Computed values

crystal, symmetry, system, functional, formation enthalpy [eV per atom]
InGaS2, No. 10, -, DFT (r2SCAN), -0.69
EuClF (europium fluorochloride), No. 189, -, DFT (r2SCAN), -3.39
Li2Co3TeO8, No. 12, -, r²SCAN+U, -1.50
CrV(PO4)2F2, P-1, -, r²SCAN+U, -2.48
Ra2AcNbO6, No. 12, -, hybrid DFT (HSE06), -2.99
La3Ce4Th4, No. 139, -, DFT (r2SCAN), 0.03
Cu2GeO4, No. 10, -, DFT (r2SCAN), -1.16
TiMo8Pt, No. 10, nonmagnetic calculation, DFT-PBE, -0.13